PBEsol ΔSCF on r²SCAN geometries run on InGaZnO4 [P2/m], Si on Ga's site, Ga and Zn ordered in rows, charge +1, atom: Ga with 5 O at 1.87 to 2.09 Å, 3.3 Å from the defect (remark: such values missed their lab check, which had only other elements) finished: change in gallium 2p binding energy from its perfect-crystal value = 0.52 eV